formula & symmetry & system & method & remark & result \\
\hline
wurtzite GaN & P63mc & point defect Rh_{Ga}, charge +1, spin 1/2, about C1 symmetry, nucleus: Rh with 4 N at 1.95 to 2.00 Å, part of the defect and with the most spin & PBEsol on HSE06 geometries & - & net unpaired spin inside the atomic Voronoi polyhedron 0.510 electrons \\
low-density a-InGaZnO4 (ρ = 5.24 g/cm³) & - & Zn atom (with a share of the trapped electrons; neighbours O at 1.95, 2.00 and 2.27 Å; nearest metal Ga at 2.35 Å; 2.57 Å from the defect) at interstitial H (charge -1; as a hydroxyl; nearest metals Zn at 2.6 Å, In at 2.7 Å, Ga at 3.4 Å, Ga at 3.5 Å and Zn at 3.6 Å) & r²SCAN ΔSCF & not checked against measurements; a learned potential made the glass; metals trap two of the electrons, and in HSE06 such forms are almost never as stable as charge +1; includes a lasting rearrangement of the glass; without the cell's charged background, about 0.2 eV higher per unit of positive charge & Zn 2p core-level shift (CLS) from the mean Zn binding energy in the pristine film 0.31 eV \\